Calculated properties

RPBE//r²SCAN+rVV10 gives the reaction O-Si(OMe)3* + H2O → O-Si(OH)(OMe)2* + MeOH (co-reactant's ligand exchange; following O-H* + Si(OMe)4 → O-Si(OMe)3* + MeOH; the grafted Si is bonded to one O of the surface) on amorphous SiO2 with 4.1 OH per nm² (1.45 nm² cell) (remark: r2SCAN+rVV10 missed its lab check on barriers; a higher saddle may lie on the way; one patch of a glass that a learned potential made) an activation barrier (from the adsorbed state) of 1.31 eV, a transition-state energy (relative to the separated reactants) of 1.17 eV and a reverse barrier (from the adsorbed products) of 1.08 eV.
r²SCAN ΔSCF predicts that an O atom (neighbours Ga at 1.88 Å (which has 4 O), Ga at 1.92 Å (3 O), Ga at 2.01 Å (5 O); 2.69 Å from the defect) at an O vacancy holding one H (charge -1; as H on metal; the missing O was bonded to 2 In and 1 Ga; nearest metals In at 1.9 Å, In at 1.9 Å, Ga at 1.9 Å, In at 3.3 Å and Ga at 3.5 Å) in amorphous InGaO_x (In/Ga = 1/2) (remark: not checked against measurements; a learned potential made the glass; metals trap two of the electrons, and in HSE06 such forms are almost never as stable as charge +1; without the cell's charged background, about 0.2 eV higher per unit of positive charge) has a core-level O 1s binding-energy shift (relative to its element's mean in the defect-free film) of 0.27 eV.
r²SCAN+rVV10 predicts that HBr on an a-Si3N4 slab with 4.3 F and 4.3 NH groups per nm² (coverage 0.86 per nm², intact) (remark: not checked against measurements; one small patch, and a learned potential made the glass; the surface is metastable, as it has a lower form; at best metastable, as a reacted form is lower in r2SCAN+rVV10) has an adsorption energy (negative if bound) of -0.40 eV.
optB88-vdW//rev-vdW-DF2 gives the reaction N2H4* → 2 NH2* on Ir(211) precovered with 1.6 hfac per nm² (1.82 nm² cell, hfac: hexafluoroacetylacetonate) (remark: the same calculation in rev-vdW-DF2 missed its lab check on clean surfaces' barriers; any barrier to entering the layer is left out) an energy of the transition state relative to the gas-phase reactant of -2.45 eV.
PBEsol gives Mo diffusion along the coincidence interface of Ru(0001) with Ta-terminated WC-type TaN(0001) (matched at 16:13 surface cells, rotated by 13.9°, TaN strained by 2.2% and 2.2%) (remark: the same calculation in r2SCAN missed its lab check; an idealized interface; metastable, as the host can rebuild around the defect) an activation energy including any defect formation (along [2-1-10]) of 4.41 eV, an activation energy including any defect formation (along [01-10]) of 4.41 eV, an activation energy in the easiest direction minus the bulk's of -1.14 eV and an activation energy in the easiest direction minus the bulk's, plus the segregation energy of -1.26 eV.
PBE0-D3(BJ)//ωB97X-D3(BJ) predicts that the gas-phase ion-pair formation e⁻ + FeCpEt(CO)2 → FeEt(CO)2⁺ + Cp⁻ + e⁻ (remark: not checked against measurements) has a thermochemical threshold energy at 0 K of 8.35 eV.
HSE06 ΔSCF on r²SCAN+rVV10 geometries gives a surface Al atom (bonded to F and 3 N; 1.7 Å below the adsorbate-free surface's top heavy atom; one of 3 alike) beside intact adsorbed aniline on (0001) surface of AlN with three fluorine atoms for every four outermost aluminum atoms (coverage 1.00 per nm²) (remark: its lab check passed, but had no case like this; the slab has an unscreened polarization field; the slab's own field lowers the top's lines by roughly 0.55 eV against the substrate's; its calibration, in a metal, may not carry over; a bond of the surface opens) a core-level Al 2p3/2 binding energy (from the vacuum level of the adsorbate-free surface, calibrated to one measured line) of 79.73 eV.
optB86b-vdW on r²SCAN geometries gives Sb dissolved in hexagonal TaN [P-6m2] (rich limits set by the pure elements or spontaneous vacancies, ignoring other compounds) (remark: the same calculation in r2SCAN missed its lab check) an equilibrium activation energy of diffusion by Ta vacancies, from its most stable site (Ta-rich) of 6.89 eV and an equilibrium activation energy of diffusion by Ta vacancies, from its most stable site (N-rich) of 4.22 eV.
HSE06 predicts that Ca on Hf's site next to W on Hf's site in monoclinic HfO2 [P21/c] (charge +1, spin 1/2, about C1 symmetry, nucleus: W with 7 O at 1.81 to 2.30 Å, part of the defect, 3.76 Å from the atom with the most spin) (remark: this charge is never the stable one) has a net spin on the atom (in its Voronoi cell) of -0.001 electrons and a net d spin on the atom (in its PAW sphere) of -0.001 electrons.
LAK on r²SCAN geometries gives an O atom (bonded to 5 Zn; 3.06 Å from the defect) at interstitial H (charge -1; as H on metal; nearest metals Zn at 1.7 Å, Zn at 1.7 Å, Zn at 2.6 Å, Zn at 2.7 Å and Zn at 2.9 Å) in amorphous InZnO_x (In/Zn = 1/2) (remark: such values missed their lab check; a learned potential made the glass; usually not the lowest form at this charge; includes a lasting rearrangement of the glass) a quadrupole coupling C_Q of ¹⁷O of 1.87 MHz.
PW6B95-D3(BJ)//ωB97X-D3(BJ) gives the gas-phase protolysis Ta((CH3)3CN)(N(CH3)2)3 + N2H4 → Ta((CH3)3CN)(N(CH3)2)2(NH2NH) + HN(CH3)2 (remark: the same calculation in ωB97M-V missed its lab check on transition metals' reaction enthalpies) a reaction enthalpy at 298 K of -23.4 kJ/mol.
binary-encounter-Bethe (BEB) theory on G0W0 levels//ωB97X-D3(BJ) predicts that gaseous BiI3 (name: bismuth triiodide) (remark: this method missed its lab check) has a peak total electron-impact ionization cross section of 22.2 Å².
RPBE on rescaled r²SCAN geometries gives an interstitial helium atom in trigonal Ni2Al3 [P-3m1] (most stable site, He next to 8 Al and 6 Ni, He taken from He gas) (remark: not checked against measurements) a solution energy (without zero-point energy) of 1.69 eV and a solution energy (with zero-point energy from r2SCAN) of 1.79 eV.
ωB97M-V//ωB97X-D3(BJ) predicts that the pre-reaction complex of the gas-phase protolysis CuCl + HBr → CuBr + HCl (singlet) (remark: not checked against measurements) has an enthalpy at 298 K relative to the separated reactants of -81.1 kJ/mol.
rev-vdW-DF2 predicts that CH2OH adsorbed on Ru(10-15) precovered with 1.2 chd per nm² (1.69 nm² cell, chd: 1,3-cyclohexadiene) has a shortest bond from adsorbate C to surface Ru of 2.09 Å, a shortest bond from adsorbate O to surface Ru of 2.23 Å, a C-H bond length within the adsorbate of 1.10 Å, a C-O bond length within the adsorbate of 1.47 Å and a O-H bond length within the adsorbate of 0.99 Å.
HSE06 predicts that Sc on Hf's site next to Ta on Hf's site in HfZrO4 [Pc] (polar orthorhombic phase, Hf and Zr in alternate (001) planes, charge +1, spin 1/2, about C1 symmetry, nucleus: Sc with 7 O at 2.11 to 2.42 Å, part of the defect, 2.16 Å from the atom with the most spin) (remark: not checked against measurements) has a quadrupole coupling eQVzz/h of ⁴⁵Sc of -12.9 MHz and a field-gradient asymmetry η of 0.74.
LAK on r²SCAN geometries predicts that lithium-doped CdTe (F-43m) with a dopant concentration of 9.0×10²⁰ atoms/cm³ (6.25% of the cadmium replaced) (periodic array of neutral dopants, at the undoped r2SCAN+rVV10 lattice, no spin-orbit coupling) (remark: not checked against measurements) has a shift of the valence band edge on doping (aligned at the host's cores) of 0.044 eV, a spectral weight kept by the valence band edge of 98 %, a share of the valence band edge on Li of 0.4 %, a shift of the conduction band edge on doping (aligned at the host's cores) of 0.171 eV, a spectral weight kept by the conduction band edge of 96 % and a share of the conduction band edge on Li of 0.6 %.
r²SCAN predicts that an In atom (neighbours O at 2.07, 2.07, 2.10 and 2.19 Å; H at 1.90 Å; nearest metal Ga at 3.29 Å; 1.9 Å from the defect) at an O vacancy holding two H (charge 0; as two H on metals; the missing O was bonded to 3 In and 1 Ga; nearest metals In at 1.9 Å, In at 2.1 Å, Ga at 2.4 Å, In at 2.5 Å and In at 3.9 Å) in amorphous In-Ga oxide (In:Ga = 1:1) (remark: not checked against measurements; a learned potential made the glass; with the core hole its sign may differ) has an initial-state In 1s binding-energy shift (relative to its element's mean in the defect-free film) of 0.26 eV and an initial-state In 1s binding-energy shift (relative to the same atom without the defect) of 0.17 eV.
optB88-vdW//rev-vdW-DF2 predicts that H2O2 adsorbed on the Rh(111) surface with 1.9 preadsorbed acetylacetonate ligands per nm² (1.57 nm² cell, acac: acetylacetonate) (remark: the same calculation in rev-vdW-DF2 missed its lab check on clean surfaces; an adsorbed state may be short-lived) has an adsorption energy (negative if bound) of -0.94 eV.
PBEsol on r²SCAN geometries predicts that an interstitial Fe in OSG (SiCOH) (a quarter of bridging linkages CH2) (charge 0, mean over cells' lowest sites) (remark: not checked against measurements; the glass is a bond-switching model) has a solution energy (against bulk Fe) of 3.98 eV and a solution energy (against a free Fe atom) of -1.68 eV.
rev-vdW-DF2 gives the band of the antisymmetric Mo-C stretch of CH2 bonded to three Mo (one mode per cell) at the reacting site after the step Me* → CH2* + H* (earlier: Me is adsorbed alone) on bare Mo(110) (1.1 nm² cell) (remark: the product may have lower forms) a mean length of the stretching bonds of 2.202 Å.
r²SCAN+rVV10 predicts that EtSH adsorbed on fluorinated bixbyite In2O3(111), with 10.1 F per nm² (coverage 0.56 per nm², intact) (remark: one of several forms of this termination) has a shortest bond from adsorbate S to surface In of 2.63 Å.
DD-PBE0 on HSE06 geometries predicts that a complex of a substitutional calcium impurity at the aluminum site and a substitutional zinc impurity at the aluminum site in alpha-Al2O3 [R-3c] (charge -1, spin 1/2, about C1 symmetry, nucleus: Zn with 5 O at 1.90 to 2.25 Å, part of the defect, 2.33 Å from the atom with the most spin) has a quadrupole coupling eQVzz/h of ⁶⁷Zn of 20.6 MHz and a net spin on the atom (in its Voronoi cell) of 0.004 electrons.
r²SCAN predicts that GaAs (F-43m) with P on 1.56% of the As sites (3.4×10²⁰ cm⁻³) (periodic array of neutral dopants, at the undoped r2SCAN lattice, no spin-orbit coupling) (remark: not checked against measurements) has a band velocity relative to the undoped band's (corrected for the array's band folding, conduction band, at the level that one electron per dopant would reach) of 1, a spectral weight kept by the unfolded band (conduction band, at the level that one electron per dopant would reach) of 100 %, a share of the band on P (conduction band, at the level that one electron per dopant would reach) of 0.9 % and a share of the band on the replaced atom before doping (conduction band, at the level that one electron per dopant would reach) of 0.6 %.
DD-PBE0 on r²SCAN geometries predicts that interstitial Al in amorphous HfAl2O5 (charge +3, mean over cells) (remark: not checked against measurements; a learned potential made the glass; a saddle is unconfirmed; may be too low, as a lower state was found; a lower path may be missing; the glass settles at the lowest site, which raises the barrier) has a barrier to migrate 10 Å from its lowest site of 3.75 eV.
DD-r²SCAN gives a complex of a substitutional aluminum impurity at the zinc site and an indium vacancy in monoclinic InGaZnO4 [P2/m] (with its cations ordered, on the In site with 6 O neighbours at a mean 2.19 Å, net spin 2 μB at charge 0 and 1 μB at charge -1) (remark: one charge is never the lowest (negative U); the same atoms are lower as another defect; the spin is unsure; from an extrapolated curve; such barriers missed their lab check, and real ones can be far lower) a classical capture barrier from the configuration-coordinate curves (electron capture at charge 0) of 0.24 eV and a classical capture barrier from the configuration-coordinate curves (hole capture at charge -1) of 0.00 eV.
PBEsol on HSE06 geometries predicts that a complex of a substitutional fluorine impurity at the oxygen site and an interstitial fluorine atom in m-ZrO2 (charge -1, spin 1/2, on the O site with 3 Zr at a mean 2.09 Å, about C1 symmetry, nucleus: Zr with 6 O at 2.13 to 2.30 Å and 2 F at 2.31 to 2.52 Å, with the most spin) (remark: hardly checked against measurements for such a metal; much of the isotropic part may be the PAW potential's error; the isotropic part is numerically unsure by about 3 MHz; the orbital term is left out, and may be large; the isotropic part lacks core polarization) has an isotropic ⁹¹Zr hyperfine coupling a of 57.5 MHz.
r²SCAN predicts that zinc-doped GaSb (F-43m) with a dopant concentration of 2.7×10²⁰ atoms/cm³ (1.56% of the gallium replaced) (periodic array of neutral dopants, at the undoped r2SCAN+rVV10 lattice, no spin-orbit coupling) (remark: the same calculation in HSE06 missed its lab check) has a theoretical change in the band gap (undoped host with as many holes in jellium) of 0.000 eV, a rise of the absorption edge (undoped host with as many holes in jellium) of 0.308 eV, an optical effective mass (undoped host with as many holes in jellium) of 0.305 m_e and a unscreened plasma energy (undoped host with as many holes in jellium) of 1.12 eV.
a collision-limit estimate on ωB97M(2)//PBE0-D3(BJ) gives the gas-phase reaction Cu(acac)(CNMe) → Cu(acac) + CNMe (CNMe: methyl isocyanide, acac: acetylacetonato) (remark: not checked against measurements) a log10 of an upper bound on the high-pressure rate constant in s⁻¹ (200 °C) of -3.9, a log10 of an upper bound on the high-pressure rate constant in s⁻¹ (300 °C) of -0.2 and a log10 of an upper bound on the high-pressure rate constant in s⁻¹ (400 °C) of 2.4.
HSE06 predicts that a substitutional vanadium impurity at the magnesium site in rock-salt MgO (net spin 0 μB at charge +3 and 1 μB at charge +2) (remark: the carrier changes its orbital on the way; such barriers missed their lab check, and real ones can be far lower) has a classical capture barrier from the configuration-coordinate curves (hole capture at charge +2) of 0.10 eV and a Marcus capture barrier (hole capture at charge +2) of 0.10 eV.
r²SCAN predicts that a Zn atom (bonded to 4 O; 2.02 Å from the defect) at an O vacancy (charge +2; the missing O was bonded to 1 In and 2 Zn; nearest metals Zn at 2.0 Å, Zn at 2.4 Å, In at 2.7 Å, Ga at 3.1 Å and Ga at 3.5 Å) in amorphous 1:1:2 indium-gallium-zinc oxide (remark: such values missed their lab check; a learned potential made the glass) has a quadrupole coupling C_Q of ⁶⁷Zn of 21.9 MHz and a field-gradient asymmetry η of 0.54.
HSE06 on r²SCAN geometries gives a Ga atom (bonded to 4 O; 3.29 Å from the defect) (the lower in coupling of 2 such) at interstitial H (charge -1; as H on metal; nearest metals Ga at 1.6 Å, Ga at 1.8 Å, Ga at 3.3 Å, Ga at 3.3 Å and Ga at 3.4 Å) in amorphous Ga2O3 (remark: such values missed their lab check; a learned potential made the glass; usually not the lowest form at this charge; the sign means little, as η is near 1) a quadrupole coupling C_Q of ⁷¹Ga of 13.4 MHz.